Simulation summary

| crystal | symmetry | case | method | remark | result |
|---|---|---|---|---|---|
| Rb2CuBr2Cl2 | Cmce | (1 1 0) slab, terminated by Cl over Br, from the bulk band edges | DFT-HSE06 | - | ionization potential (IP) 7.16 eV |
| rock-salt SrO | - | substitutional F impurity at the O site | DFT-HSE06 | - | (0/+1) defect level above the top of the valence band 4.77 eV; (0/+1) defect level below the bottom of the conduction band 0.02 eV |
| Hf(HPO4)2·H2O | P21/c | O vacancy, site 4e at 0.27 0.72 0.77, in the growth that favours it most | r2SCAN+rVV10 with HSE06 band edges | further charges may be stable; From another starting structure this defect rearranged the whole cell, so a lower form exists, its energies are upper limits, and its levels may be wrong | ΔH_f (E_F = E_VBM + E_g/2) 1.58 eV |
| Y3BiO7 | P-1 | Fe on Bi's site, site 1b at 0 0 0.5, in equilibrium with the phases into which the crystal would decompose | r2SCAN with HSE06 band edges | - | E_form at the VBM (q = +1) 0.33 eV; E_form at the VBM (q = 0) 1.20 eV; E_form at the VBM (q = -1) 2.59 eV; E_form at the VBM (q = -2) 5.15 eV; E_form at the VBM (q = -3) 7.18 eV; E_form at the VBM (q = -4) 9.77 eV |